Simulation summary

| formula | case | method | remark | QCC C_Q for In-115 [MHz] | EFG asymmetry parameter η |
|---|---|---|---|---|---|
| amorphous InGaZnO₄ with a low mass density of 4.75 g cm⁻³ | In atom (with a share of the trapped electrons; neighbours O at 2.15, 2.27 and 2.28 Å; nearest metal In at 3.06 Å; 2.64 Å from the defect) at interstitial H (charge -1; as a hydroxyl; nearest metals Ga at 2.3 Å, Zn at 2.4 Å, In at 2.6 Å, Zn at 2.9 Å and In at 3.0 Å) | r2SCAN meta-GGA | such values missed their lab check, which had only other elements; a learned potential made the glass; metals trap two of the electrons, and in HSE06 such forms are almost never as stable as charge +1 | -286 | 0.35 |